First-principles data

- interstitial O near the interface of amorphous Al2O3 on monolayer MoS2, 2.1 Å into the amorphous Al2O3 from interface 1, bonded to 1 Al + 1 O at charge +2, bonded to 2 Al + 1 H at charge -2: HSE06+D3(BJ) (remark: one site in one model; a metastable level; the defect moves or rebonds away from this site; this method missed its lab check) vertical level above valence band of monolayer MoS2 (charge -1 to -2) 1.91 eV, relaxation energy after the vertical transition (charge -1 to -2) 1.35 eV, mass-weighted displacement ΔQ between the charge states (-1/-2) 3.0 amu^½ Å